{"formula": "BaRuIrGe2", "sg": "I-4m2", "xc": "PBEsol + SOC", "TCR at room temperature [% per K]": 0.36, "volume resistivity at 77 K [μΩ-cm]": 4.1, "resistivity of a 8 nm nanowire along the most favorable of the three axes at room temperature [μΩ-cm]": 24, "electronic mean free path λ at room temperature weighted by contribution to the current [nm]": 9.5, "Drude momentum relaxation time at room temperature [fs]": 18, "electronic thermal conductivity from the Wiedemann–Franz law at room temperature [W m⁻¹ K⁻¹]": 32}
{"formula": "Ti₄C₃O", "sg": "R-3m", "xc": "r2SCAN meta-GGA", "TCR at room temperature [% per K]": 0.46, "volume resistivity at 77 K [μΩ-cm]": 2.3, "resistivity of a 8 nm nanowire along the most favorable of the three axes at room temperature [μΩ-cm]": 46, "electronic mean free path λ at room temperature weighted by contribution to the current [nm]": 4.9, "Drude momentum relaxation time at room temperature [fs]": 8.9, "electronic thermal conductivity from the Wiedemann–Franz law at room temperature [W m⁻¹ K⁻¹]": 19}
{"formula": "SrPd", "sg": "Cmcm", "xc": "r2SCAN meta-GGA", "TCR at room temperature [% per K]": 0.34, "volume resistivity at 77 K [μΩ-cm]": 5.8, "resistivity of a 8 nm nanowire along the most favorable of the three axes at room temperature [μΩ-cm]": 63, "electronic mean free path λ at room temperature weighted by contribution to the current [nm]": 32, "Drude momentum relaxation time at room temperature [fs]": 48, "electronic thermal conductivity from the Wiedemann–Franz law at room temperature [W m⁻¹ K⁻¹]": 27}
{"formula": "Nb₃GaC", "sg": "Cmcm", "xc": "r2SCAN meta-GGA", "TCR at room temperature [% per K]": 0.39, "volume resistivity at 77 K [μΩ-cm]": 6.2, "resistivity of a 8 nm nanowire along the most favorable of the three axes at room temperature [μΩ-cm]": 51, "electronic mean free path λ at room temperature weighted by contribution to the current [nm]": 4.2, "Drude momentum relaxation time at room temperature [fs]": 9.0, "electronic thermal conductivity from the Wiedemann–Franz law at room temperature [W m⁻¹ K⁻¹]": 15}
{"formula": "Fe3AlSi2", "sg": "P4/mmm", "xc": "r2SCAN meta-GGA", "TCR at room temperature [% per K]": 0.42, "volume resistivity at 77 K [μΩ-cm]": 0.52, "resistivity of a 8 nm nanowire along the most favorable of the three axes at room temperature [μΩ-cm]": 18, "electronic mean free path λ at room temperature weighted by contribution to the current [nm]": 16, "Drude momentum relaxation time at room temperature [fs]": 24, "electronic thermal conductivity from the Wiedemann–Franz law at room temperature [W m⁻¹ K⁻¹]": 87}
{"formula": "niobium metal", "sg": "Cccm", "xc": "r2SCAN meta-GGA", "TCR at room temperature [% per K]": 0.35, "volume resistivity at 77 K [μΩ-cm]": 6.7, "resistivity of a 8 nm nanowire along the most favorable of the three axes at room temperature [μΩ-cm]": 37, "electronic mean free path λ at room temperature weighted by contribution to the current [nm]": 2.6, "Drude momentum relaxation time at room temperature [fs]": 4.7, "electronic thermal conductivity from the Wiedemann–Franz law at room temperature [W m⁻¹ K⁻¹]": 20}
{"formula": "Zr₃As", "sg": "P4₂/n", "xc": "DFT (PBEsol)", "TCR at room temperature [% per K]": 0.36, "volume resistivity at 77 K [μΩ-cm]": 37, "resistivity of a 8 nm nanowire along the most favorable of the three axes at room temperature [μΩ-cm]": 220, "electronic mean free path λ at room temperature weighted by contribution to the current [nm]": 1.6, "Drude momentum relaxation time at room temperature [fs]": 8.4, "electronic thermal conductivity from the Wiedemann–Franz law at room temperature [W m⁻¹ K⁻¹]": 3.2}
{"formula": "Ba2PdCuP2", "sg": "P-6m2", "xc": "r2SCAN meta-GGA", "TCR at room temperature [% per K]": 0.37, "volume resistivity at 77 K [μΩ-cm]": 5.0, "resistivity of a 8 nm nanowire along the most favorable of the three axes at room temperature [μΩ-cm]": 35, "electronic mean free path λ at room temperature weighted by contribution to the current [nm]": 11, "Drude momentum relaxation time at room temperature [fs]": 14, "electronic thermal conductivity from the Wiedemann–Franz law at room temperature [W m⁻¹ K⁻¹]": 23}